trigonal Hf$_2$HgS$_4$ [#164]; r2SCAN; heat of formation -1.53 eV/atom
monoclinic Ir$_2$Mo [#11]; r2SCAN; G-modulus 206 GPa; elastic modulus (E) 518 GPa
MgSc8(SH)6Se2S8 [C2], (010) surface; r2SCAN; surface energy σ 0.45 J m-2
hexagonal O$_3$RaSn [#194]; r2SCAN+rVV10; K$_0$ 142 GPa
tetragonal CaGeN$_2$ [#122]; DD-r2SCANH with spin-orbit coupling; DD-r²SCANH E$_g$(min. direct) − E$_g$(fundamental) 0.00 eV
AgMg6ScS8 [Fm-3m]; HSE06; calculated E$_g$ (with SOC) 3.08 eV
LaBiO3 [Pnma], (100) surface; r2SCAN; surface energy σ 0.32 J m-2
orthorhombic Au$_2$Mo$_3$Si$_6$ [#71]; r2SCAN; mass per unit volume 8.74 g/cc; atomization energy per atom 4.96 eV/atom; electronic DOS g(E$_F$) 0.212 per eV per atom
rhombohedral O$_6$TeW(10$\bar{1}$0) slab [#148]; r2SCAN; surface energy σ 1.05 J m-2
tetragonal SbScTi [#139]; r2SCAN+rVV10; mass per unit volume 5.70 g/cc; formation energy ΔE$_{cp}$ relative to the most competing phases 12 meV per atom; atomization energy per atom 4.80 eV/atom; electronic DOS g(E$_F$) 0.55 per eV per atom
LaThB4C2 [R-3m], (11-26) surface; r2SCAN; work function Φ 2.91 eV
rhombohedral O$_{87}$SeTa$_{15}$VW$_{16}$ [#160]; r2SCAN+rVV10; total magnetic moment per atom 0.00 μB per atom
orthorhombic In$_2$PbTi$_3$ [#51]; r2SCAN; mass per unit volume 8.07 g/cc; formation energy ΔE$_{cp}$ relative to the most competing phases 55 meV per atom; atomization energy per atom 3.77 eV/atom; electronic DOS g(E$_F$) 0.43 per eV per atom
tetragonal Cl$_4$Cs$_5$Hg [#123]; r2SCAN+rVV10 (remark: the magnetic order is undecided); total magnetic moment per atom 0.00 μB per atom
tetragonal MoPt$_8$(301) slab [#139]; r2SCAN; work function Φ 5.53 eV
ScTaC [Imma], (110) surface; r2SCAN; work function Φ 3.59 eV
Nd7B8C8TeSeS3 [Aea2]; r2SCAN+rVV10; average surface energy γ$_{avg}$ of the Wulff particle 0.64 J m-2; area fraction of the dominant facet family in the Wulff shape 71 %; Wulff shape flatness 5.3; Wulff shape elongation 1.01; Wulff shape sphericity Ψ 0.60; formation energy of a 5 nm nanoparticle -0.871 eV/atom
CsCl-type LiPd [#221]; r2SCAN; heat of formation -0.39 eV/atom
BaCaH4 [Pnma]; r2SCAN; volume 14.8 A^3/atom
Li12Al13O26 [P-1], (2-10) surface; r2SCAN; surface energy σ 1.67 J m-2
monoclinic GeInN$_3$Zn [#4]; DD-r2SCANH with spin-orbit coupling; calculated E$_{gap}$ 2.32 eV
cubic As$_4$O$_{16}$Ti$_3$ [#203]; HSE06; volume 16.2 A^3/atom
orthorhombic AlIn$_2$N$_3$ [#44]; r2SCAN; volume 13.7 A^3/atom
ThAl2 [I41/amd], (103) surface; r2SCAN; surface energy σ 1.50 J m-2